DFT results

C14H24Ge2 (space group C2/m, monoclinic) | MVS (remark: doubtful) | average electron effective mass 2.61 m_0
C16H10HgN4O2 (space group P-1, triclinic), at 1 GPa | rVV10 | average electron effective mass 0.86 m_0
ordered NaSe0.5S0.5 (space group P6_3mc, hexagonal), -1.6% biaxial strain in the (10-10) plane | LMBJ | average electron effective mass 0.60 m_0
CaV2O6 (space group C2/m, monoclinic), -1.5% uniaxial strain along [010] | PBEsol (remark: doubtful) | average electron effective mass 4.24 m_0
CdIn2S4 (space group R-3m, rhombohedral) | vdW-DF-C09 | average electron effective mass 0.32 m_0 [expt.: CdIn2S4 (Fd-3m): electron mass = 0.3 m_e (density-of-states, Seebeck effect)]
Sr2Ca2Sb2Se (space group I4/mmm, tetragonal), on the lattice of Sr2Ca2Sb2S | r²SCAN | average electron effective mass 0.28 m_0
Rb2GeCl4 (space group C2/m, monoclinic) | r²SCAN (remark: doubtful) | average electron effective mass 0.79 m_0
Al7As4Sb3 (space group R3, rhombohedral) | LDA | average electron effective mass 0.31 m_0
CoC4N2H4Br2 (space group Cmmm, orthorhombic) | rVV10 (remark: doubtful: the gap is so narrow that the bands may be inverted) | average electron effective mass 2.35 m_0
Pb3CdTe4 (space group R-3m, rhombohedral), +2.4% biaxial strain in the (0001) plane, other dimensions held | r²SCAN | average electron effective mass 0.16 m_0
CsAuC2 (space group P4_2/mmc, tetragonal) | PBEsol | average electron effective mass 0.35 m_0
WMoO6 (space group P3m1), P3m1 order with 67% unlike pairs | r²SCAN | average electron effective mass 0.93 m_0